Calculations on the metal atom (of those within 4 Å) whose 1s level changes most at an O vacancy (charge +2) in amorphous InGaZnO4 (cooled at 3 K/ps) with HSE06 ΔSCF on r²SCAN geometries (remark: not checked against measurements; a learned potential made the glass; without the cell's charged background, about 0.2 eV higher per unit of positive charge; some sites include a lasting rearrangement of the glass) yield a site-averaged In 3d CLS (15 In sites, site BE minus mean In BE in the defect-free film) of 0.34 eV, an In 3d CLS (min. of 15 In sites, site BE minus average In BE in the defect-free film) of 0.01 eV, a highest In 3d core-level shift among 15 In sites, relative to the mean In 3d binding energy of the defect-free film of 1.03 eV, a ΔEB(In 3d) relative to the In average in the defect-free film (mean of the 5 sites coordinated to 4 O) of 0.46 eV, a ΔEB(In 3d) relative to the In average in the defect-free film (mean of the 7 sites coordinated to 5 O) of 0.31 eV and a ΔEB(In 3d) relative to the In average in the defect-free film (mean of the 3 sites coordinated to 6 O) of 0.23 eV.

Calculations on an In atom (neighbours O at 2.15, 2.18, 2.24 and 2.25 Å; H at 1.74 Å; nearest metal In at 3.18 Å; 1.74 Å from the defect) at two interstitial H from a split H2 (charge 0; as one H on metal and a hydroxyl; the metals nearest to either H are In at 1.7 Å, In at 2.7 Å, In at 2.8 Å, In at 2.9 Å and In at 3.2 Å) in amorphous In2O3 with HSE06 ΔSCF on r²SCAN geometries (remark: not checked against measurements; a learned potential made the glass; includes a lasting rearrangement of the glass) yield an In 3d binding energy relative to the average for indium in the defect-free film of 0.14 eV.

With HSE06 ΔSCF on r²SCAN geometries, we obtain for an In atom (with a share of the trapped electrons; neighbours O at 2.10, 2.19, 2.21, 2.34 and 2.50 Å; nearest metal In at 2.74 Å; 2.72 Å from the defect) at interstitial H (charge -1; as a hydroxyl; nearest metals In at 2.6 Å, In at 2.7 Å, In at 2.7 Å, In at 3.0 Å and In at 3.1 Å) in amorphous In-Ga-Zn oxide (In:Ga:Zn = 4:1:1) (remark: not checked against measurements; a learned potential made the glass; it may ionize in a larger cell; metals trap two of the electrons, and in HSE06 such forms are almost never as stable as charge +1; without the cell's charged background, about 0.2 eV higher per unit of positive charge) an In 3d binding energy relative to the average for indium in the defect-free film of -0.45 eV.

Calculations on an In atom (neighbours O at 2.10, 2.10, 2.22, 2.34 and 2.43 Å; H at 1.82 Å; nearest metal In at 3.23 Å; 1.82 Å from the defect) at interstitial H (charge -1; as H on metal; nearest metals In at 1.8 Å, In at 1.9 Å, Ga at 2.8 Å, In at 3.1 Å and In at 3.4 Å) in amorphous oxide of In and Ga in the atomic ratio 3:1 with LAK ΔSCF on r²SCAN geometries (remark: not checked against measurements; a learned potential made the glass; usually not the lowest form at this charge; without the cell's charged background, about 0.2 eV higher per unit of positive charge) yield an In 3d binding energy relative to the average for indium in the defect-free film of -0.10 eV.

With r²SCAN ΔSCF, we obtain for an In atom (neighbours O at 2.07, 2.10, 2.12, 2.20, 2.39 and 2.44 Å; nearest metal Ga at 2.98 Å) in amorphous oxide of In and Ga in the atomic ratio 1:5 (non-defective cell, melt-quench realization 5) (remark: not checked against measurements; a learned potential made the glass) an In 3d binding energy relative to the average for indium in the defect-free film of 0.06 eV.

With PBEsol ΔSCF on HSE06 geometries, we obtain for an In atom (bonded to 5 O at 2.07 to 2.25 Å; bonded to the added O; 0.6 Å into the amorphous InGaZn4O7 from the interface) at interstitial O (charge -2; 2.2 Å into the amorphous InGaZn4O7 from the interface) in a stack of all-amorphous Al2O3-on-InGaZn4O7 stack (remark: atoms' shifts narrowly missed their lab check; one small model of the interface; includes a wider rearrangement of the stack) an In 3d BE shift vs. the same atom without the defect of -0.72 eV, an initial-state contribution to the In 3d core-level shift relative to the same atom without the defect of -0.78 eV and an In 3d ΔBE, final-state part (with defect minus without, same atom) of 0.06 eV.

Calculations on an In atom (neighbours O at 2.06, 2.11, 2.14, 2.15 and 2.19 Å; nearest metal Zn at 3.12 Å) in amorphous In-Ga-Zn oxide (In:Ga:Zn = 5:1:6) (defect-free, quenched sample 5) with LAK ΔSCF on r²SCAN geometries (remark: not checked against measurements; a learned potential made the glass) yield an In 3d binding energy relative to the average for indium in the defect-free film of -0.16 eV.

With LAK ΔSCF on r²SCAN geometries, we obtain for an In atom (with a share of the trapped electrons; neighbours O at 2.09, 2.24, 2.32, 2.36 and 2.43 Å; nearest metal Ga at 2.66 Å; 1.85 Å from the defect) at an O vacancy (charge 0; the missing O was bonded to 2 In and 2 Ga; nearest metals Ga at 1.6 Å, In at 1.8 Å, In at 2.5 Å, Ga at 2.8 Å and Zn at 2.9 Å) in amorphous In-Ga-Zn-O (In:Ga:Zn = 2:3:1) (remark: not checked against measurements; a learned potential made the glass) an In 3d binding energy relative to the average for indium in the defect-free film of -0.04 eV.

Calculations on an In atom (neighbours O at 2.11, 2.13, 2.16, 2.22, 2.33 and 2.39 Å; nearest metal Ga at 2.90 Å; 3.64 Å from the defect) at an O vacancy (charge +2; the missing O was bonded to 1 In, 2 Ga and 1 Zn; nearest metals Zn at 2.2 Å, Ga at 2.3 Å, Ga at 2.4 Å, In at 2.5 Å and Zn at 3.4 Å) in amorphous In-Ga-Zn oxide (In:Ga:Zn = 3:1:2) with r²SCAN ΔSCF (remark: not checked against measurements; a learned potential made the glass; without the cell's charged background, about 0.2 eV higher per unit of positive charge) yield an In 3d binding energy relative to the average for indium in the defect-free film of 0.15 eV.

With LAK ΔSCF on r²SCAN geometries, we obtain for an In atom (neighbours O at 2.05, 2.13, 2.15, 2.17 and 2.38 Å; nearest metal Zn at 2.79 Å; 3.98 Å from the defect) at interstitial H (charge +1; as a hydroxyl; nearest metals Zn at 2.4 Å, Zn at 2.5 Å, Zn at 2.5 Å, In at 2.6 Å and In at 2.7 Å) in amorphous In-Ga-Zn-O (In:Ga:Zn = 5:1:3) (remark: not checked against measurements; a learned potential made the glass; the structure isn't a minimum in HSE06; includes a lasting rearrangement of the glass; without the cell's charged background, about 0.2 eV higher per unit of positive charge) an In 3d binding energy relative to the average for indium in the defect-free film of 0.25 eV.

Calculations on an In atom (neighbours O at 2.05, 2.07, 2.08 and 2.13 Å; nearest metal In at 3.19 Å; 2.28 Å from the defect) at an O vacancy (charge +2; the missing O was bonded to 4 In; nearest metals In at 2.3 Å, In at 2.5 Å, In at 2.5 Å, In at 3.1 Å and In at 3.6 Å) in amorphous In-Ga-Zn-O (In:Ga:Zn = 10:1:1) with LAK ΔSCF on r²SCAN geometries (remark: not checked against measurements; a learned potential made the glass; without the cell's charged background, about 0.2 eV higher per unit of positive charge) yield an In 3d binding energy relative to the average for indium in the defect-free film of 0.67 eV.

Calculations on an In atom (with a share of the trapped electrons; neighbours O at 2.13, 2.18, 2.24 and 2.39 Å; nearest metal Ga at 2.73 Å; 1.68 Å from the defect) at an O vacancy (charge 0; the missing O was bonded to 2 In and 1 Ga; nearest metals Ga at 1.5 Å, In at 1.7 Å, In at 2.2 Å, Ga at 3.3 Å and Ga at 3.5 Å) in amorphous In-Ga-Zn-O (In:Ga:Zn = 1:1:2) with r²SCAN ΔSCF (remark: not checked against measurements; a learned potential made the glass) yield an In 3d binding energy relative to the average for indium in the defect-free film of -0.30 eV.

Calculations on an In atom (with a share of the trapped electrons; neighbours O at 2.18, 2.18 and 2.21 Å; nearest metal Zn at 2.76 Å; 2.22 Å from the defect) at an O vacancy (charge 0; the missing O was bonded to 1 In and 3 Zn; nearest metals Zn at 1.9 Å, In at 2.2 Å, Zn at 2.3 Å, Zn at 2.3 Å and In at 3.3 Å) in amorphous oxide of In and Zn in the atomic ratio 2:1 with HSE06 ΔSCF on r²SCAN geometries (remark: not checked against measurements; a learned potential made the glass; includes a lasting rearrangement of the glass) yield an In 3d binding energy relative to the average for indium in the defect-free film of -0.07 eV.

Calculations on an In atom (neighbours O at 2.07, 2.14, 2.15, 2.19 and 2.34 Å; nearest metal In at 3.29 Å; 2.66 Å from the defect) at an O vacancy (charge +2; the missing O was bonded to 4 In; nearest metals In at 2.2 Å, In at 2.6 Å, In at 2.7 Å, In at 3.1 Å and In at 3.6 Å) in amorphous In-Ga-Zn oxide (In:Ga:Zn = 3:1:1) with HSE06 ΔSCF on r²SCAN geometries (remark: not checked against measurements; a learned potential made the glass; without the cell's charged background, about 0.2 eV higher per unit of positive charge) yield an In 3d binding energy relative to the average for indium in the defect-free film of 0.46 eV.

Calculations on an In atom (with a share of the trapped electrons; neighbours O at 2.05, 2.16, 2.40 and 2.50 Å; nearest metal In at 2.78 Å; 4.28 Å from the defect) at interstitial H (charge -1; as a hydroxyl; nearest metals Ga at 2.4 Å, Ga at 2.6 Å, In at 2.6 Å, Ga at 2.7 Å and In at 3.0 Å) in amorphous oxide of In and Ga in the atomic ratio 1:2 with HSE06 ΔSCF on r²SCAN geometries (remark: not checked against measurements; a learned potential made the glass; metals trap two of the electrons, and in HSE06 such forms are almost never as stable as charge +1; without the cell's charged background, about 0.2 eV higher per unit of positive charge) yield an In 3d binding energy relative to the average for indium in the defect-free film of -0.70 eV.

Calculations on an In atom (with a share of the trapped electrons; neighbours O at 2.11, 2.11, 2.21, 2.45 and 2.50 Å; nearest metal Ga at 3.05 Å; 3.49 Å from the defect) at interstitial H (charge -1; as a hydroxyl; nearest metals Ga at 2.5 Å, In at 2.7 Å, In at 2.9 Å, In at 2.9 Å and In at 3.0 Å) in amorphous In-Ga-Zn-O (In:Ga:Zn = 3:2:1) with LAK ΔSCF on r²SCAN geometries (remark: not checked against measurements; a learned potential made the glass; it may ionize in a larger cell; metals trap two of the electrons, and in HSE06 such forms are almost never as stable as charge +1; includes a lasting rearrangement of the glass; without the cell's charged background, about 0.2 eV higher per unit of positive charge) yield an In 3d binding energy relative to the average for indium in the defect-free film of -0.59 eV.

With r²SCAN ΔSCF on HSE06 geometries, we obtain for an In atom (bonded to 6 O at 2.11 to 2.32 Å; 4.3 Å from the defect's centre; 2.1 Å into the amorphous In2O3 from the interface) at an In vacancy with added 3 H (charge +6; 3.0 Å into the amorphous In2O3 from the interface) in a stack of all-amorphous HfO2-on-In2O3 stack (remark: atoms' shifts narrowly missed their lab check; one small model of the interface; includes a wider rearrangement of the stack; an unsure alignment) a ΔBE(In 3d) vs. the interior mean of defect-free amorphous In2O3 of 0.53 eV.

Calculations on an In atom (bonded to 5 O at 2.05 to 2.21 Å; 5.7 Å from the defect's centre; 3.4 Å into the amorphous InGaZnO4 from the interface) at an O vacancy with added H (charge +3; 0.6 Å into the amorphous InGaZnO4 from the interface) in a stack of amorphous SiO2 on an amorphous InGaZnO4 substrate (structural model 2) with HSE06 ΔSCF (remark: atoms' shifts narrowly missed their lab check; one small model of the interface; includes a wider rearrangement of the stack; atoms move off their sites; the passivant doesn't stay bonded at the defect) yield a ΔBE(In 3d) vs. the interior mean of defect-free amorphous InGaZnO4 of 0.81 eV.

With HSE06 ΔSCF on r²SCAN geometries, we obtain for an In atom (with a share of the trapped electrons; neighbours O at 2.15, 2.23, 2.29 and 2.31 Å; nearest metal Zn at 2.72 Å; 1.51 Å from the defect) at an O vacancy (charge 0; the missing O was bonded to 2 In and 2 Zn; nearest metals In at 1.5 Å, Zn at 1.8 Å, Zn at 2.2 Å, Ga at 3.0 Å and In at 3.1 Å) in amorphous In-Ga-Zn-O (In:Ga:Zn = 1:1:4) (remark: not checked against measurements; a learned potential made the glass) an In 3d binding energy relative to the average for indium in the defect-free film of -0.68 eV.

Calculations on an In atom (with a share of the trapped electrons; neighbours O at 2.15, 2.16 and 2.20 Å; nearest metal In at 2.88 Å; 2.01 Å from the defect) at an O vacancy with one H 2.8 Å away (charge -1; as H on metal; the missing O was bonded to 3 In; the metals nearest to the vacant site are In at 1.9 Å, In at 2.0 Å, In at 2.5 Å, In at 3.1 Å and In at 3.2 Å) in amorphous In-Ga-Zn oxide (In:Ga:Zn = 4:2:3) with HSE06 ΔSCF on r²SCAN geometries (remark: not checked against measurements; a learned potential made the glass; metals trap two of the electrons, and in HSE06 such forms are almost never as stable as charge +1; without the cell's charged background, about 0.2 eV higher per unit of positive charge) yield an In 3d binding energy relative to the average for indium in the defect-free film of -0.28 eV.

Calculations on an In atom (neighbours O at 2.08, 2.11, 2.27, 2.28, 2.28 and 2.39 Å; nearest metal Zn at 3.12 Å; 3.11 Å from the defect) at interstitial H (charge +1; as a hydroxyl; nearest metals Zn at 2.5 Å, In at 2.6 Å, In at 2.6 Å, In at 2.7 Å and In at 3.1 Å) in amorphous oxide of In and Zn in the atomic ratio 1:1 with r²SCAN ΔSCF (remark: not checked against measurements; a learned potential made the glass; includes a lasting rearrangement of the glass; without the cell's charged background, about 0.2 eV higher per unit of positive charge) yield an In 3d binding energy relative to the average for indium in the defect-free film of 0.28 eV.

Calculations on an In atom (with a share of the trapped electrons; neighbours O at 2.16, 2.24, 2.26 and 2.27 Å; nearest metal In at 2.87 Å; 1.71 Å from the defect) at an O vacancy with one H 2.6 Å away (charge -1; as H on metal; the missing O was bonded to 3 In; the metals nearest to the vacant site are In at 1.7 Å, In at 1.8 Å, In at 2.3 Å, In at 3.1 Å and Ga at 3.4 Å) in amorphous In-Ga-Zn oxide (In:Ga:Zn = 2:1:1) with LAK ΔSCF on r²SCAN geometries (remark: not checked against measurements; a learned potential made the glass; it may ionize in a larger cell; metals trap two of the electrons, and in HSE06 such forms are almost never as stable as charge +1; without the cell's charged background, about 0.2 eV higher per unit of positive charge) yield an In 3d binding energy relative to the average for indium in the defect-free film of -0.48 eV.

Calculations on an In atom (with a share of the trapped electrons; neighbours O at 2.16, 2.27, 2.27 and 2.36 Å; nearest metal In at 3.04 Å; 1.6 Å from the defect) at an O vacancy with one H 2.3 Å away (charge -1; as H on metal; the missing O was bonded to 2 In and 1 Zn; the metals nearest to the vacant site are In at 1.6 Å, In at 1.8 Å, Zn at 2.3 Å, Zn at 2.8 Å and Zn at 3.3 Å) in amorphous In-Ga-Zn-O (In:Ga:Zn = 2:1:2) with r²SCAN ΔSCF (remark: not checked against measurements; a learned potential made the glass; metals trap two of the electrons, and in HSE06 such forms are almost never as stable as charge +1; without the cell's charged background, about 0.2 eV higher per unit of positive charge) yield an In 3d binding energy relative to the average for indium in the defect-free film of -0.06 eV.

Calculations on an In atom (with a share of the trapped electrons; neighbours O at 2.04, 2.12 and 2.29 Å; nearest metal In at 3.03 Å; 1.57 Å from the defect) at an O vacancy (charge 0; the missing O was bonded to 3 In; nearest metals In at 1.6 Å, In at 1.9 Å, In at 2.1 Å, In at 3.6 Å and In at 3.6 Å) in amorphous oxide of In and Zn in the atomic ratio 5:1 with LAK ΔSCF on r²SCAN geometries (remark: not checked against measurements; a learned potential made the glass) yield an In 3d binding energy relative to the average for indium in the defect-free film of 0.00 eV.

With PBEsol ΔSCF on r²SCAN geometries, we obtain for the In_Ga-Zr_Ga complex in beta-Ga2O3 (charge +1, on the Ga site with 6 O at 1.94 to 2.07 Å, atom: In with 6 O at 2.06 to 2.23 Å, part of the defect) (remark: such values missed their lab check, which had only other elements) an In 3d core-level shift with respect to In_Ga in the 0 charge state of 0.39 eV.

Calculations on an In atom (with a share of the trapped electrons; neighbours O at 2.08, 2.30, 2.30, 2.37 and 2.51 Å; nearest metal In at 2.72 Å; 4.16 Å from the defect) at interstitial H (charge -1; as a hydroxyl; nearest metals Ga at 2.3 Å, Zn at 2.6 Å, Ga at 2.6 Å, In at 2.8 Å and In at 2.8 Å) in amorphous In-Ga-Zn-O (In:Ga:Zn = 2:1:3) with LAK ΔSCF on r²SCAN geometries (remark: not checked against measurements; a learned potential made the glass; metals trap two of the electrons, and in HSE06 such forms are almost never as stable as charge +1; includes a lasting rearrangement of the glass; without the cell's charged background, about 0.2 eV higher per unit of positive charge) yield an In 3d binding energy relative to the average for indium in the defect-free film of -0.30 eV.

Calculations on the nearest metal to an H on metal at an O vacancy holding one H (charge -1; with two electrons trapped on metals) in amorphous oxide of In and Ga in the atomic ratio 2:1 with HSE06 ΔSCF on r²SCAN geometries (remark: not checked against measurements; a learned potential made the glass; without the cell's charged background, about 0.2 eV higher per unit of positive charge; most sites may ionize in a larger cell; some sites include a lasting rearrangement of the glass; most sites are probably less stable than at charge +1) yield a site-averaged In 3d CLS (8 In sites, site BE minus mean In BE in the defect-free film) of -0.13 eV, an In 3d CLS (min. of 8 In sites, site BE minus average In BE in the defect-free film) of -0.51 eV and a highest In 3d core-level shift among 8 In sites, relative to the mean In 3d binding energy of the defect-free film of 0.60 eV.

Calculations on an In atom (neighbours O at 2.06, 2.08, 2.08, 2.17 and 2.18 Å; nearest metal In at 3.27 Å; 2.61 Å from the defect) at interstitial H (charge +1; as a hydroxyl; nearest metals In at 2.5 Å, In at 2.6 Å, In at 2.7 Å, Ga at 2.8 Å and Ga at 2.8 Å) in amorphous In-Ga oxide (In:Ga = 1:1) with LAK ΔSCF on r²SCAN geometries (remark: not checked against measurements; a learned potential made the glass; includes a lasting rearrangement of the glass; without the cell's charged background, about 0.2 eV higher per unit of positive charge) yield an In 3d binding energy relative to the average for indium in the defect-free film of 0.27 eV.

With LAK ΔSCF on r²SCAN geometries, we obtain for an In atom (neighbours O at 2.05, 2.13, 2.22, 2.23, 2.28 and 2.44 Å; nearest metal In at 3.20 Å; 2.62 Å from the defect) at interstitial H (charge +1; as a hydroxyl; nearest metals Zn at 2.4 Å, In at 2.5 Å, Zn at 2.5 Å, In at 2.6 Å and Zn at 3.0 Å) in amorphous In-Zn oxide (In:Zn = 1:3) (remark: not checked against measurements; a learned potential made the glass; without the cell's charged background, about 0.2 eV higher per unit of positive charge) an In 3d binding energy relative to the average for indium in the defect-free film of 0.39 eV.